We ran harmonic transition-state theory on optB88-vdW//rev-vdW-DF2 on the reaction Ni(CH2CHCH2)(Cp)* + H* → Ni(Cp)* + CH3CHCH2* on Ni(111) (remark: the same calculation in rev-vdW-DF2 missed its lab check on barriers; the program warned about an electronic state; the path may rise further; only an estimate, as no saddle converged) and found that its log10 of the forward rate constant in s⁻¹ at 200 °C, per site at unit coverages is 3.7, its log10 of the forward rate constant in s⁻¹ at 300 °C, per site at unit coverages is 5.2, its log10 of the forward rate constant in s⁻¹ at 400 °C, per site at unit coverages is 6.3 and its log₁₀(k_−1/s⁻¹), reverse step, per site with θ = 1 for each reacting adsorbate, T = 300 °C is -5.9.
When an ordered monolayer of the amine C18H39N (R-NH2 → RNH2*, R = octadecyl) on clean RuAl(110) surface (3.99 molecules per nm², 1 per cell) is calculated with rev-vdW-DF2 (remark: this kind of calculation missed its lab check; r2SCAN+rVV10's magnetism here may be an artefact; such changes were mostly too negative), the coating-induced work function change is -2.60 eV.
We ran HSE06 on r2SCAN geometries on an O atom (bonded to 4 In at 2.06 to 2.35 Å) (the higher in coupling of 2 such) in a-InGaZnO (In:Ga:Zn = 4:1:1) (defect-free, quenched sample 5) (remark: such values missed their lab check; a learned potential made the glass) and found that its ¹⁷O NMR quadrupolar coupling parameter C_Q is -1.75 MHz.
When the recoil ejection of O from the surface of initially bare Al(110), then modified (added O: 4.4 per nm²) (kick along the outward normal to the O atom, which has 2 O-Al bonds to the surface and is outermost, 0.90 nm² cell at 0 K, one trajectory after a recoil of 10.63 eV) is calculated with r2SCAN molecular dynamics, the force on oxygen directed back towards the surface at 62.41 fs is 0.65 eV/Å, the force on oxygen directed back towards the surface at 79.08 fs is 0.45 eV/Å and the force on oxygen directed back towards the surface at 100.08 fs is 0.30 eV/Å.
We ran r²SCAN on BeO (No. 186) (wurtzite structure, in shear on (0001) along [2-1-10], other stresses relaxed) and found that its strain energy at 1.4% shear strain is 0.6 meV atom⁻¹, its strain energy at 3.5% shear strain is 3.8 meV atom⁻¹, its strain energy at 7% shear strain is 15.2 meV atom⁻¹, its strain energy at 10.5% shear strain is 33.7 meV atom⁻¹, its strain energy at 14% shear strain is 58.8 meV atom⁻¹ and its strain energy at 17.5% shear strain is 89.4 meV atom⁻¹.
When cubic zinc-blende AlN with 4.17% of the cations substituted by Nd (stress-free, one quasi-random Al46Nd2N48 cell) is calculated with HSE06 on r2SCAN+rVV10 geometries (remark: not checked against measurements; 4f levels left out), the VBM position with the wurtzite VBM as zero, anion-aligned is 0.04 eV and the conduction band minimum relative to that of the wurtzite phase, anion-aligned is -0.89 eV.
When an O atom (neighbours Zn at 1.97 Å (which has 4 O), Zn at 1.97 Å (4 O), Zn at 1.98 Å (4 O), Zn at 2.25 Å (4 O); 2.31 Å from the defect) at an O vacancy (charge 0; the missing O was bonded to 4 Zn; nearest metals Zn at 1.7 Å, Zn at 1.8 Å, Zn at 2.0 Å, Zn at 3.1 Å and Zn at 3.3 Å) in amorphous Ga-Zn-O with Ga:Zn = 1:2 (1 eV broadening, energy scale calibrated to ZnO's measured peak) is calculated with r2SCAN with half a core hole (remark: such values missed their lab check; a learned potential made the glass), the leading-edge position of the O K-edge XAS at σ_abs = 0.25 Mb is 531.10 eV, the O K-edge absorption centroid position in the 528–548 eV window is 538.36 eV, the X-ray absorption peak energy Ep (O K edge, 1st of 2 peaks) is 535.5 eV and the O K-edge photoabsorption peak location (no. 2 of 2) is 542.1 eV.
When an O atom (neighbours Zn at 1.84 Å (which has 4 O), Zn at 1.88 Å (4 O), Zn at 1.89 Å (4 O); 3.46 Å from the defect) at an O vacancy holding one H (charge -1; as H on metal; the missing O was bonded to 4 Zn; nearest metals Zn at 1.6 Å, Zn at 1.8 Å, Zn at 2.1 Å, Zn at 2.3 Å and Zn at 3.1 Å) in amorphous Ga-Zn-O with Ga:Zn = 1:5 is calculated with LAK on r2SCAN geometries (remark: such values missed their lab check; a learned potential made the glass; it may ionize in a larger cell; metals trap two of the electrons, and in HSE06 such forms are almost never as stable as charge +1), the ¹⁷O NMR quadrupolar coupling parameter C_Q is 4.28 MHz and the electric field gradient asymmetry parameter is 0.19.